Computed values

isolated neutral As–Zr atom pair, state: lowest found, energy reference: free atoms; scalar-relativistic ωB97M-V (remark: not checked against measurements); interaction potential at an internuclear distance of 0.3 Å: 8395.2 eV; interaction potential at an internuclear distance of 0.35 Å: 5668.4 eV; interaction potential at an internuclear distance of 0.4 Å: 3919.4 eV; interaction potential at an internuclear distance of 0.45 Å: 2812.4 eV; interaction potential at an internuclear distance of 0.5 Å: 2087.5 eV; interaction potential at an internuclear distance of 0.6 Å: 1117.4 eV
isolated neutral Mg–I atom pair, state: lowest found, energy reference: free atoms; scalar-relativistic PBE0 (remark: not checked against measurements); interaction potential at an internuclear distance of 0.5 Å: 1213.6 eV; interaction potential at an internuclear distance of 0.6 Å: 716.6 eV; interaction potential at an internuclear distance of 0.7 Å: 446.0 eV; interaction potential at an internuclear distance of 0.8 Å: 275.9 eV; interaction potential at an internuclear distance of 0.9 Å: 172.9 eV; interaction potential at an internuclear distance of 1 Å: 111.8 eV
isolated neutral Ge–Rb atom pair, state: lowest found, energy reference: free atoms; scalar-relativistic ωB97M-V (remark: not checked against measurements); interaction potential at an internuclear distance of 0.3 Å: 7680.0 eV; interaction potential at an internuclear distance of 0.35 Å: 5152.7 eV; interaction potential at an internuclear distance of 0.4 Å: 3604.1 eV; interaction potential at an internuclear distance of 0.45 Å: 2569.1 eV; interaction potential at an internuclear distance of 0.5 Å: 1883.8 eV; interaction potential at an internuclear distance of 0.6 Å: 1072.1 eV
isolated neutral K–Cd atom pair, state: lowest found, energy reference: free atoms; scalar-relativistic r²SCAN (remark: not checked against measurements); interaction potential at an internuclear distance of 0.6 Å: 953.4 eV; interaction potential at an internuclear distance of 0.7 Å: 558.3 eV; interaction potential at an internuclear distance of 0.8 Å: 334.4 eV; interaction potential at an internuclear distance of 0.9 Å: 209.7 eV; interaction potential at an internuclear distance of 1 Å: 137.3 eV; interaction potential at an internuclear distance of 1.1 Å: 92.56 eV
isolated neutral Be–Ca atom pair, state: lowest found, energy reference: free atoms; scalar-relativistic CCSD(T) (remark: not checked against measurements); interaction potential at an internuclear distance of 0.7 Å: 102.4 eV; interaction potential at an internuclear distance of 0.8 Å: 67.22 eV; interaction potential at an internuclear distance of 0.9 Å: 43.99 eV; interaction potential at an internuclear distance of 1 Å: 29.22 eV; interaction potential at an internuclear distance of 1.1 Å: 20.03 eV; interaction potential at an internuclear distance of 2 Å: 2.659 eV
an isolated pair of neutral Ti and Hg atoms, lowest electronic state found, relative to the separate atoms; scalar-relativistic CCSD(T) (remark: not checked against measurements); interaction potential at an internuclear distance of 1.1 Å: 112.5 eV; interaction potential at an internuclear distance of 1.2 Å: 74.70 eV; interaction potential at an internuclear distance of 1.3 Å: 50.52 eV; interaction potential at an internuclear distance of 1.4 Å: 34.83 eV; interaction potential at an internuclear distance of 1.5 Å: 24.28 eV; interaction potential at an internuclear distance of 1.6 Å: 16.83 eV
an isolated pair of neutral C and Ba atoms, lowest electronic state found, relative to the separate atoms; scalar-relativistic CCSD(T) (remark: not checked against measurements); interaction potential at an internuclear distance of 1.6 Å: 1.871 eV; interaction potential at an internuclear distance of 1.8 Å: -0.553 eV; interaction potential at an internuclear distance of 2 Å: -1.411 eV
isolated neutral N–Sr atom pair, state: lowest found, energy reference: free atoms; scalar-relativistic CCSD(T) (remark: not checked against measurements; less sure, as one determinant describes the pair poorly); interaction potential at an internuclear distance of 1 Å: 42.98 eV
isolated neutral Ne–Sn atom pair, state: lowest found, energy reference: free atoms; scalar-relativistic r²SCAN (remark: not checked against measurements); interaction potential at an internuclear distance of 1.8 Å: 2.516 eV; interaction potential at an internuclear distance of 2 Å: 1.101 eV; interaction potential at an internuclear distance of 2.2 Å: 0.469 eV; interaction potential at an internuclear distance of 2.4 Å: 0.183 eV; interaction potential at an internuclear distance of 2.6 Å: 0.057 eV; interaction potential at an internuclear distance of 2.8 Å: 0.004 eV
isolated neutral Te–Ba atom pair, state: lowest found, energy reference: free atoms; scalar-relativistic r²SCAN (remark: not checked against measurements); interaction potential at an internuclear distance of 1.4 Å: 78.68 eV; interaction potential at an internuclear distance of 1.5 Å: 55.59 eV; interaction potential at an internuclear distance of 1.6 Å: 39.05 eV; interaction potential at an internuclear distance of 1.8 Å: 18.75 eV; interaction potential at an internuclear distance of 2 Å: 7.628 eV; interaction potential at an internuclear distance of 2.2 Å: 1.374 eV
isolated neutral Sc–Fe atom pair, state: lowest found, energy reference: free atoms; scalar-relativistic LDA (remark: not checked against measurements); interaction potential at an internuclear distance of 0.5 Å: 1014.8 eV; interaction potential at an internuclear distance of 0.6 Å: 523.2 eV; interaction potential at an internuclear distance of 0.7 Å: 276.0 eV; interaction potential at an internuclear distance of 0.8 Å: 151.5 eV; interaction potential at an internuclear distance of 0.9 Å: 85.41 eV; interaction potential at an internuclear distance of 1 Å: 47.84 eV
isolated neutral Ar–As atom pair, state: lowest found, energy reference: free atoms; scalar-relativistic Hartree-Fock (remark: not checked against measurements); interaction potential at an internuclear distance of 1.1 Å: 76.84 eV; interaction potential at an internuclear distance of 1.2 Å: 52.02 eV; interaction potential at an internuclear distance of 1.3 Å: 35.34 eV; interaction potential at an internuclear distance of 1.4 Å: 24.26 eV; interaction potential at an internuclear distance of 1.5 Å: 16.94 eV; interaction potential at an internuclear distance of 1.6 Å: 12.11 eV
isolated neutral Ga–Cs atom pair, state: lowest found, energy reference: free atoms; scalar-relativistic ωB97M-V (remark: not checked against measurements); interaction potential at an internuclear distance of 2.2 Å: 2.412 eV; interaction potential at an internuclear distance of 2.4 Å: 0.940 eV; interaction potential at an internuclear distance of 2.6 Å: 0.147 eV; interaction potential at an internuclear distance of 2.8 Å: -0.249 eV
an isolated pair of neutral Zr atoms, lowest electronic state found, relative to the separate atoms; scalar-relativistic LDA (remark: not checked against measurements; the basis may hold a barely bound electron too tightly); interaction potential at an internuclear distance of 0.35 Å: 6572.8 eV
isolated neutral Ca–Re atom pair, state: lowest found, energy reference: free atoms; scalar-relativistic ωB97M-V (remark: not checked against measurements; lacks spin-orbit coupling, which matters here); interaction potential at an internuclear distance of 1 Å: 140.6 eV; interaction potential at an internuclear distance of 1.1 Å: 89.00 eV; interaction potential at an internuclear distance of 1.2 Å: 57.22 eV; interaction potential at an internuclear distance of 1.3 Å: 36.55 eV; interaction potential at an internuclear distance of 1.4 Å: 23.13 eV; interaction potential at an internuclear distance of 1.5 Å: 14.62 eV
an isolated pair of neutral Br and Zr atoms, lowest electronic state found, relative to the separate atoms; scalar-relativistic LDA (remark: not checked against measurements); interaction potential at an internuclear distance of 2.2 Å: -4.702 eV